{"compound": "monoclinic CaLaFeTiO6", "space_group": "P2_1", "method": "r2SCAN", "magnetic moment [μB per atom]": 0.0}
{"compound": "tetragonal Ba4In2Te2Se5", "space_group": "P4/mbm", "method": "r2SCAN+rVV10", "formation energy [eV per atom]": -1.7}
{"compound": "orthorhombic Tm3Ir2Si3", "space_group": "Cmcm", "method": "r2SCAN", "density [g/cm³]": 10.96, "energy above competing phases [meV/atom]": 12, "states at Fermi level [per eV per atom]": 0.33}
{"compound": "monoclinic Pb2MgUO6", "space_group": "P2_1/c", "method": "HSE06", "calculated band gap [eV]": 2.8}
{"compound": "orthorhombic Ba4AlSi3", "space_group": "Pmm2", "system": "Ga interstitial defect", "method": "r2SCAN", "remark": "with one Si atom pushed out of its site, with the framework broken", "binding energy of one added Ga atom [eV]": -0.41}
{"compound": "orthorhombic Sr2AlGe3 (1 0 0)", "space_group": "Pnma", "method": "r2SCAN", "work function [eV]": 3.0}
{"compound": "calcite calcium carbonate", "space_group": "R-3c", "method": "r2SCAN", "density [g/cm³]": 2.71, "energy above competing phases [meV/atom]": -223, "cohesive energy [eV/atom]": 6.08, "expt.": "density = 2.71 g/cm³ (calcite, at STP), cohesive energy = 2850 kJ/mol, or 5.908 eV per atom (standard enthalpy of atomisation)"}
{"compound": "Sc6Te2Se", "space_group": "Pnma", "system": "(301) surface", "method": "r2SCAN+rVV10", "work function [eV]": 3.6}
{"compound": "tetragonal silver orthosilicate (Ag4SiO4)", "space_group": "P4_2/n", "method": "an optimally tuned hybrid (PBE-based)", "tuned share of exact exchange at short range [%]": 34.7, "spread of the Wannier function that it's tuned on [Å²]": 0.99}
{"compound": "monoclinic Ba2Ni", "space_group": "C2/m", "method": "r2SCAN", "bulk modulus [GPa]": 11}
{"compound": "Y3Ga5O12", "space_group": "Ia-3d", "system": "interstitial F", "method": "the study of a defect (r2SCAN, against HSE06's band edges)", "defect's formation energy in mid-gap, under the growth that favours it [eV]": 2.83, "mid-gap cost of interstitial F from its element [eV]": -0.33}
{"compound": "monoclinic Sr4PI5", "space_group": "C2/m", "method": "DD-RSH-CAM with spin-orbit coupling", "calculated excess of the least direct gap over the band gap by DD-RSH-CAM [eV]": 0.04}
{"compound": "monoclinic Ag2HgSiTe2S2 (0 0 1)", "space_group": "C2", "method": "r2SCAN+rVV10", "surface energy [J/m²]": 0.4}
{"compound": "tetragonal gallium bismuthide (GaBi)", "space_group": "P4/nmm", "system": "(1 0 2) surface plane", "method": "r2SCAN+rVV10", "work function [eV]": 4.1}
{"compound": "monoclinic Ba2CrO4", "space_group": "P2_1/c", "method": "HSE06 (on a learned potential's structures, which DFT didn't relax again where its forces were small, with any size correction from that potential's own relaxations, and in HSE06's lattice)", "migration barrier for interstitial H along the easiest path, by HSE06 [eV]": 0.462}
{"compound": "trigonal Ti5N4", "space_group": "P-3m1", "method": "r2SCAN", "shear modulus [GPa]": 148, "Young's modulus [GPa]": 371, "expt.": "TiN0.8 (alloy, Fm-3m): Young's modulus = 408 GPa (film, 298 K, approximate composition, 5 um magnetron-sputtered coating on steel, nanoindentation)"}